Computed values

Calculations on Zn4Mg3Se7 in #160 with r²SCAN yield a bulk modulus of 58 GPa. With PET-OMat-S (machine-learned potential), we obtain for LuY4P5 in #87 a bulk modulus of 84 GPa. Calculations on ordered CdS0.2Se0.8 in #87 with PET-OMat-S (machine-learned potential) yield a bulk modulus of 61 GPa. With PET-OMat-S (machine-learned potential), we obtain for Ir2Pd3PtFe2 in #47 a bulk modulus of 179 GPa. With GGA-PBEsol, we obtain for Al4GaBP6 in #156 a bulk modulus of 92 GPa. Calculations on ordered Ba0.25Ca0.75S in #65 with GGA-PBEsol yield a bulk modulus of 56 GPa. Calculations on SnTi3 in #221 with WC yield a bulk modulus of 121 GPa. With r²SCAN, we obtain for CdK4As2 in #166 a bulk modulus of 16 GPa. With MACE-MPA-0 (machine-learned potential), we obtain for Rh3Ti5 in #123 a bulk modulus of 191 GPa. With GGA-PBEsol, we obtain for hexagonal close-packed Ru a bulk modulus of 350 GPa. When it is measured, the bulk modulus is 320.8 GPa (298 K, isothermal). With MACE-MPA-0 (machine-learned potential), we obtain for FeNiCo16 in C2/m a bulk modulus of 194 GPa. With EAM (force field), we obtain for Pt7Zr in #139 a bulk modulus of 193 GPa.